First-principles data

When CsK4AgP2 [P63/mmc] is calculated with r²SCAN+rVV10, the atomic volume is 33.5 A^3/atom.